Calculations on a C atom (in a molecule with no bond to the surface; bonded to 3 H and N; one of 6 alike) of intact adsorbed HfCp(NMe2)3 on SiO2 (amorphous, Si-CH3 coverage 4.1 nm⁻²) (0.69 nm⁻² coverage) with r²SCAN+rVV10 (remark: one small patch, and a learned potential made the glass) yield a C–H bond length of 1.10 Å, a C–N bond length of 1.45 Å and a vertical distance above the highest heavy atom of the adsorbate-free surface of 0.5 Å.

With PBEsol on HSE06 geometries, we obtain for a Si vacancy (charge -1; spin moment 1 μB; 4.8 Å into the Si0.75Ge0.25 from the interface; nearest its centre are Si at 1.8 Å, Ge at 2.0 Å and Si at 2.0 Å) in a stack of SiO2 on Si0.75Ge0.25(001) biaxially strained to the Si lattice constant (remark: atoms' shifts narrowly missed their lab check; one small model of the interface; the alloy is an ordered stand-in) an initial-state Ge 2p XPS shift produced by the defect at a single atomic site 3.7 Å from its center of -0.43 eV, an initial-state ΔBE(Si 2p) due to the defect (single atom, lower ΔBE of 2 site types 3.7 Å from defect center) of -0.38 eV, a defect-induced chemical shift of the silicon 2p binding energy (initial state, one atom, higher-valued of 2 environments at 3.7 Å from the defect centre) of -0.28 eV, a mean initial-state Si 2p core-electron binding energy shift (ΔCEBE) induced by the defect on 2 atoms lying 3.8 Å from its centre of -0.33 eV, an initial-state Ge 2p XPS shift produced by the defect at a single atomic site 3.8 Å from its center of -0.23 eV and an initial-state ΔBE(Ge 2p) due to the defect (single atom, lower ΔBE of 2 site types 3.9 Å from defect center) of -0.42 eV.

Calculations on a C-on-O substitution paired with a Mg-on-Hf substitution in monoclinic hafnia (minimum-energy configuration at every charge state) with DD-r²SCAN (remark: not checked against measurements) yield a trace of the relaxation volume tensor for q = +1, EF at the VBM of -1.1 Å^3 and a V_rel (q = +1, EF = CBM) of 0.2 Å^3.

Calculations on an unsupported (001) nanosheet comprising 6 cationic layers of orthorhombic Pca21-ZrO2 (polar c axis, 2 HF adsorbed on each surface per 27 Å² cell, surfaces labeled by the as-cut polarization) with one-shot HSE06 on r²SCAN+rVV10 orbitals and geometries (remark: not checked against measurements; the film left that phase as it relaxed, and what it became depends on the search; sensitive to the arrangement of H; the k-mesh can miss a band edge) yield an IE (positive polar face) of 7.45 eV, a VBM depth below the vacuum level of the negative polar face of 7.46 eV, an electron affinity χ of the positively poled surface of 1.70 eV, a χ (P⁻ surface) of 1.70 eV and a calculated band gap Eg (counting any surface states) of 5.75 eV.

With r²SCAN+rVV10, we obtain for the reaction MoO2Cl2 → MoO2Cl* + Cl* at a full inhibitor layer of acetic acid (bound by AcOH → C2H3O* + O* + ½ H2; 3.9 per nm²), less one molecule per cell, on clean Mo(110) surface (in-plane cell area 1.54 nm²) a shorter reacting Mo-Cl distance at the transition state of 2.47 Å and a longer of the two Mo-Cl distances involved in the reaction at the transition state of 3.63 Å.

Calculations on the Li-rich antiphase boundary on (1 0 1) with displacement vector 1/2[1 -1 0] in L12 Al3Li with DFT (r2SCAN) yield a largest-hole radius (distance to nearest atomic nucleus) of 2.00 Å.

Calculations on the aqueous cleavage of the Ti-N bond of Ti(OH)3-NHTi(OH)3 (a cluster model of the oxidised surface of a nitride of Ti) by H2O2 (keeping its O-O bond) (3 further explicit waters, etchant at 1 mol/L, a path on which the metal first binds the new group) with PBE0-D3(BJ)/SMD//B3LYP-D4 (remark: this method missed its lab check; in ωB97M-V/SMD it lies below a neighboring minimum, so is no barrier from that side; includes the metal's uptake of water; the metal may hold too few waters; forms with a further bridge, which can be much lower, were left out) yield a ΔG(TS3) vs. separated reactants (Ti–O formation, H transfer, 25 °C) of -30.7 kJ/mol.

Calculations on the reaction Al(N(CH3)2)Br* → Al(N(CH3)2)* + Br* on Al-terminated Al3Ta(110) with RPBE//rev-vdW-DF2 (remark: the top lies below the separated reactants or products) yield an energy barrier for the surface reaction from the adsorbed initial state of 0.64 eV.